Calculated properties

compound, space group, system, theory, remark, relative energy E_rel (reference: I-4m2 structure) [meV/atom]
InSi, "P6_3mc, No. 186", -, PET-MAD-S 1.6 (machine-learned potential), -, 26.34
zinc-blende GeSn, -, -, DFT (PBEsol), -, -70.92
GeSb2Se4, R-3m, -, DFT (PBEsol), doubtful: it includes the strain energy of another functional's geometry, 87.33
GaPb, "R-3m, No. 166", -, DFT (PBE), doubtful, -67.79
CuLi2NiO4, "P2/m, No. 10", -, DFT (PBE), doubtful: it includes the strain energy of another functional's geometry, -18.41
alpha-quartz GeO2, P3221, -, MACE-MPA-0 (machine-learned potential), -, 0.29
O4TiV, "I-4m2, No. 119", relaxed from F222, r2SCAN+D3(BJ)-ATM, doubtful: it includes the strain energy of another functional's geometry, 0.01
alpha-quartz SiO2, P3221, -, MACE-MPA-0 (machine-learned potential), -, -18.87